First-principles data

| compound | space group | system | functional | remark | result | experiment |
|---|---|---|---|---|---|---|
| Hf3Zr2S4Se6 | Cm | sheet, 1 layer | r2SCAN+D3(BJ) | - | VBM depth below vacuum 6.11 eV | - |
| Al6 Co1 Ga2(101̄0) | P6̄2m | 5.9 Å film | HSE03 | - | density of states within about 0.2 eV of the Fermi energy 0.365 states/eV per atom | - |
| Al3 Au2 Ni1 Sc2 Zr1 | Amm2 | - | GGA-PBEsol | - | Debye temperature from elastic constants 362.5 K | - |
| ScCoNiGe2 | I-4m2 | (100) surface, 5.7 Å film | r2SCAN meta-GGA | doubtful: it includes the strain energy of another functional's geometry | surface energy σ 1.93 J m⁻² | - |
| Nb8Au | I4/mmm | (100) surface, 9.7 Å film | PET-MAD-S 1.6 (machine-learned potential) | - | surface energy σ 2.84 J m⁻² | - |
| Pd8 Sb1 Zn2 | C2/m | - | GGA-PBEsol | - | min. optical phonon freq. at Γ (imag. as negative) 67.42 1/cm | - |
| Hg3SeTe2 | Cm | - | Stillinger-Weber (force field) | - | volume 31.8 Å³ per atom | - |
| Al1 Mo1 W2 | Ama2 | point defect Fe_Mo, 1 in 8 | PET-OMat-S (machine-learned potential) | - | energy of substitution 0.69 eV | - |
| Pd3 S1 | Cmcm | point defect Sb_Pd (10-fold site), 8.33% Sb | DFT-LDA | - | density of states within about 0.4 eV of the Fermi energy 0.569 states/eV per atom | - |
| Al1 La5 Mg4 | P4/mmm | - | HSE12s | - | theoretical energy gap 0.00 eV | - |
| In1 Pt2 Sc1(110) | P4/mmm | 12.1 Å film | GGA-PBEsol | doubtful | density of states within about 0.2 eV of the Fermi energy 0.454 states/eV per atom | - |
| Cu2 La5 Pd1 | Fmmm | point defect v_Pd⁰, 32-atom cell, from the pure elements | GGA-PBEsol | - | defect formation energy 2.09 eV | - |
| 1T-hafnium disulfide | P3̄m1 | - | r2SCAN+D3(BJ) | - | lattice constant a 3.629 Å; c 5.878 Å; crystallographic density D_x 6.008 g/cc; mean NN distance 2.540 Å; mean bond length at the S site for 3-fold coordination 2.540 Å | a = 3.623 Å, density 6.03 g/cm³ (hexagonal, theoretical density) |
| C1 Ge4 Sn1 | Cm | - | PET-OMAD-S (machine-learned potential) | - | compression modulus 78 GPa | - |
| Pt4 Rh1(110) | I4/m | 8.7 Å film | SevenNet-l3i5 (machine-learned potential) | - | surface energy σ 1.33 J m⁻² | - |
| Cu1 La1 Ni1 Si2 | - | (100)-cut slab, about 8 Å thick (on the ordered crystal's own axes), with Zn for the outermost Cu | HISS+SOC | - | theoretical energy gap 0.00 eV | - |
| Ir3 Zn1 | I4/mmm | point defect Cd_Zn, 1 in 8 | optB88-vdW | doubtful: it includes the strain energy of another functional's geometry | energy of substitution 1.34 eV | - |
| C1 Ga1 Nb3 | Cmcm | point defect Hf_Nb (14-fold site), 1 in 18 | PET-OMat-S (machine-learned potential) | - | energy of substitution -0.36 eV | - |
| Ag2 Mg4 Pd1 | R3̄m | point defect v_Mg⁰ (7-fold site), 28-atom cell | OFR2 | - | density of states within about 0.4 eV of the Fermi energy 0.361 states/eV per atom | - |
| Ge2 Si5 Sn5 | Pm | point defect Ga_Sn (next to 1 Ge and 3 Sn), 1 in 10 | r2SCAN+SOC | - | density of states within about 0.4 eV of the Fermi energy 0.109 states/eV per atom | - |
| C2 S2 Sc3 Y1 | P3m1 | point defect C_S⁰ (next to 6 Sc), 32-atom cell, from the pure elements | r2SCAN+rVV10 | - | defect formation energy 6.59 eV | - |
| PbCdSn2Te4 | C2/m | (010) surface, 8.8 Å film | r2SCAN meta-GGA | - | mean NN distance 2.934 Å; slab thickness d between the centres of the outermost atoms 7.471 Å; smallest interatomic separation 2.852 Å | - |
| mitrofanovite Pt₃Te₄ | - | - | MS-B86bl | - | density of states within about 0.4 eV of the Fermi energy 0.330 states/eV per atom | - |
| Ge2 O5 Sr1 | C2/c | point defect In_Ge (6-fold site), 1 in 8 | HSE06 hybrid DFT | - | theoretical maximum gap around the Fermi energy 3.383 eV; theoretical E_LUMO − E_HOMO 0.232 eV; M_tot per cell 1 μ_B; maximum local spin moment 0.323 μ_B | - |
| Ba6 Pt1 S5 | C2/m | point defect P_S (site 3 of 3), 1 in 15 | HSEsol | doubtful: differences from other cells or methods may come from unequal k-meshes, smearings or other settings | maximum local spin moment 0.319 μ_B | - |
| Al1 Ca1 Ga1 Ir1(001) | C2/m | 7.1 Å film | vdW-DF-cx | - | density of states within about 0.2 eV of the Fermi energy 0.541 states/eV per atom | - |
| In1 Nb2 Ti2 | - | (010)-cut slab, about 11 Å thick (on the ordered crystal's own axes) | GGA-PBEsol | - | density of states within about 0.2 eV of the Fermi energy 1.259 states/eV per atom | - |
| GeO2 | - | (001) film, about 10 Å thick, with S for the outermost O | GGA-PBEsol | - | EA 5.01 eV | - |
| Ca1 Sc4 Zn5(110) | P4/mmm | 9.5 Å film | WC | - | theoretical energy gap 0.00 eV | - |
| Hg2 Se3 Zn1 | P1 | - | PET-OMat-S+D3(BJ) (machine-learned potential) | - | volume 24.1 Å³ per atom | - |
| Ga5 Sr1 | P6/mmm | - | r2SCAN meta-GGA | - | lattice constant a 4.563 Å; c 6.951 Å; crystallographic density D_x 5.779 g/cc; mean NN distance 2.813 Å; smallest interatomic separation 2.635 Å | - |
| Co1 La1 Sb2 | P4/nmm | - | HISS | - | density of states within about 0.2 eV of the Fermi energy 0.258 states/eV per atom; DOS spin polarization near E_F 7.04 %; maximum local spin moment 1.933 μ_B | - |